First-principles data

Calculations on the Cl$_\text{O}$ defect in m-ZrO$_2$ (charge +2, spin 1/2, on the O site with 3 Zr at a mean 2.09 Å, about C1 symmetry, nucleus: Zr with 6 O at 2.02 to 2.33 Å and 1 Cl at 2.45 Å, 2.33 Å from the atom with the most spin) with PBEsol on HSE06 geometries (remark: this charge is never the stable one; the isotropic part lacks core polarization) yield an axial hyperfine parameter b of ⁹¹Zr (defined by A∥ = a + 2b) of -1.20 MHz.